YLiC (F-43m) by r²SCAN → mh* (harmonic average over directions) 0.994 m_0
antiperovskite Ca3NBi, at 2 GPa by B3LYP → theoretical direct gap Eg,dir 1.553 eV